formula; symmetry; case; method; remark; result
B1 P2 Ti6; P-62m, hexagonal; (10-10) facet, 22.6 Å film; DFT-r2SCAN; -; electronic DOS in a window of about ±0.2 eV centered on the Fermi energy 0.651 states/eV per atom
Cu2 Ir1 Ni1; P4mm, tetragonal; (1 1 0) facet, 3.7 Å film; r2SCAN+rVV10; -; electron work function 5.05 eV
O5 Ta1 V1; Pnma, orthorhombic; ruthenium-for-vanadium substitution, 1 in 4; LC-ωPBE; doubtful; calculated widest DOS gap near the Fermi level EF 7.157 eV
As2 Hf1 Mn1; P-3m1, trigonal; silicon-for-arsenic substitution (next to 3 Hf and 3 Mn), 1 in 16; DFT-PBEsol; -; "electronic DOS in a window of about ±0.4 eV centered on the Fermi energy 0.535 states/eV per atom; spin polarization near EF -7.57 %; largest on-site spin moment 3.108 μB"
YMo2Si2C; P4/mmm; Ge substituting for Si, 1 in 16; r2SCAN+SOC; -; electronic DOS in a window of about ±0.4 eV centered on the Fermi energy 0.490 states/eV per atom
Cu1 K1 Te1; P6_3/mmc, hexagonal; (11-20) facet, 6.6 Å film; PET-OMat-S+D3(BJ) (machine-learned potential); -; surface formation energy 0.54 J/m²
In1 Sn3 Te4; P4/mmm, tetragonal; neutral indium-site vacancy, 32-atom cell, from the pure elements; DFT-r2SCAN; -; defect formation energy 0.40 eV
Cu1 In4 Mn1 Se8; R3m, rhombohedral; -; DFT-PBEsol; -; "electronic DOS in a window of about ±0.4 eV centered on the Fermi energy 0.221 states/eV per atom; spin polarization near EF 35.76 %; largest on-site spin moment 3.722 μB"